compound & case & theory & remark & Arrhenius activation energy E$_a$ with the adsorbed state as initial state, T = 250 °C [eV] & log10(k/s⁻¹) from the adsorbed state at 250 °C & log10 of the backward rate constant (s⁻¹) at 250 °C & log10 of the reaction probability per surface collision at 250 °C \\
\hline
a-SiO$_2$ (4.1 OH/nm²) & reaction O-H* + Mo(PhEt)2 → O-Mo(PhEt)(PhEt·H)* (Mo(PhEt)2 = bis(ethylbenzene)molybdenum) at a full inhibitor layer of bis(dimethylamino)dimethylsilane (bound by SiMe2(NMe2)2 + H* → SiC4H12N* + C2H7N; 2.1 per nm²), less one molecule per cell,, in-plane cell area 1.45 nm², pressure of the gas 10 Pa & transition-state theory on optB88-vdW//r²SCAN+rVV10 & not checked against measurements; a lower path may exist; a spectator ligand has slipped on or left its metal; an unconfirmed saddle; one patch of a glass that a learned potential made; the reference layer relaxed to a lower form; the slab has a lower form; with estimated vibrations & 2.45 & -10.9 & -2.4 & -18.2 \\